Calculated properties

- F/AlN(0001) at θ = 0.75 F per surface Al, Cl atom (in ClH2Si; bonded to Si, and to Al of the surface) of reacted SiH2Cl2 (split into ClH2Si (on Al and F) and Cl (on Al)), adsorbate coverage of 1.00 per nm²: HSE06 ΔSCF on r2SCAN+rVV10 geometries (remark: not checked against measurements; the slab has an unscreened polarization field; other products may be lower) Cl 2p3/2 core-level shift (CLS) from the line of Cl bound to Si in gas-phase SiH2Cl2 0.70 eV
- bare Al(111) surface, Cl atom (bonded to Si, and to Al of the surface; one of 2 alike) of intact adsorbed SiHCl3, adsorbate coverage of 0.91 per nm²: r2SCAN ΔSCF on r2SCAN+rVV10 geometries (remark: not checked against measurements; partly dissociated, with a bond stretched by over 18%; at best metastable, as a reacted form is lower) Cl 2p3/2 BE shift (after adding the work function of the surface without adsorbates, reference: Cl attached to Si in SiHCl3 vapor) -3.80 eV, Cl 2p3/2 BE shift, initial-state part (adsorbate-free surface WF added, reference: Cl bonded to Si in gas-phase SiHCl3) -0.86 eV, Cl 2p3/2 BE shift due to final-state effects, referenced to Cl bound to Si in SiHCl3 vapor (WF of the adsorbate-free surface added to the BE) -2.94 eV
- bare monoclinic ZrO2(-111), Cl atom (in Cl3Ti; bonded to Ti) of the adsorbed product of the step TiCl3* → TiCl2* + Cl* (earlier: TiCl4 dissociates at its bond to Cl), coverage 0.75 per nm²: HSE06 ΔSCF on r2SCAN+rVV10 geometries (remark: not checked against measurements; the product may have lower forms) Cl 2p3/2 core-level shift (CLS) from the line of Cl bound to Ti in gas-phase TiCl4 -2.18 eV
- fluorinated wurtzite ZnO(10-10) slab, 11.9 F per nm², Cl atom (in AlCl2; bonded to Al; Cl-Al 2.16 Å) of reacted AlCl3 (split into AlCl2 (on F and O) and Cl (on Zn)), adsorbate coverage of 0.75 per nm²: PBEsol ΔSCF on r2SCAN+rVV10 geometries (remark: not checked against measurements; the surface is metastable, as it has a lower form; other products may be lower) Cl 2p3/2 core-level shift (CLS) from the line of Cl bound to Al in gas-phase AlCl3 -1.04 eV